Calculations on an added N atom (bonded to 1 Si at 1.78 Å, 1 Zn at 2.04 Å and 2 In at 2.07 to 2.13 Å; 1.3 Å into the amorphous InGaZnO4 from the interface) at an O vacancy with 2 N in place of 2 O beside it (charge 0; 1.0 Å into the amorphous InGaZnO4 from the interface) in a stack of non-crystalline SiO2 layer over a non-crystalline InGaZnO4 underlayer with HSE06 (remark: one small model of the interface; includes a wider rearrangement of the stack) yield an IAO-derived net atomic charge q(N) in the ground state of -1.17 e.